Task: estimate the HSE06+BSE result for HfZrO4 (Pmn21) (+3% uniaxial strain along [100], other dimensions held).
Answer: BSE refractive index at 589 nm 2.418